Calculated properties

Q: What does HSE06-D3(BJ)//r2SCAN+rVV10 give for the etch step (*Si)GeF3 + HF(g) → *SiH + GeF4(g) (HF breaking the last Ge-Si back bond) on slab of Si(111) whose top-layer atoms are each capped with one H (1.15 nm² cell) (remark: its k-points omit Γ, so the gap may be too wide)?
A: The E_LUMO − E_vac of the slab (after the step, any gaseous product desorbed) is -3.42 eV.